{"compound": "ZrAu₂Ga", "space_group": "Fm-3m, #225", "method": "PBEsol", "V/N [Å³/atom]": 17.8}
{"compound": "CrPS₃Te", "space_group": "C2/m, #12", "system": "sheet, thickness 1 layer", "method": "r2SCAN+rVV10", "cleavage energy Ecl [J m⁻²]": 0.26}
{"compound": "SrPd₁₂", "space_group": "Immm, #71", "system": "cadmium atom occupying a palladium lattice site (site 2 of 3), on 1 of 24 sublattice sites", "method": "PBEsol", "remark": "doubtful: it relaxed to a cell whose proportions differ from the given one's by over 8%", "DOS near EF (about ±0.4 eV) [states/eV per atom]": 1.215}
{"compound": "InAl₄As₄Sb", "space_group": "Cm, #8", "method": "HSE06", "V/N [Å³/atom]": 25.2}
{"compound": "Zr₂PtNi", "space_group": "Pmn2₁, #31", "method": "SevenNet-l3i5 (machine-learned potential)", "θD^el [K]": 201.1}
{"compound": "BaLa₂Mn₂O₇", "space_group": "I4/mmm, #139", "system": "neutral barium on the lanthanum site, 24-atom supercell, elemental reference states", "method": "r²SCAN", "defect formation energy [eV]": 2.25}
{"compound": "KAuBr₃(100) surface", "space_group": "C2/m, #12", "system": "10.8 Å thick", "method": "PBEsol", "ionization potential (IP) [eV]": 5.37}
{"compound": "rock-salt ScSe", "space_group": "Fm-3m", "system": "(110) surface, 9.5 Å film", "method": "HISS", "remark": "doubtful: it includes the strain energy of another functional's geometry", "E_surf [J m⁻²]": 0.84}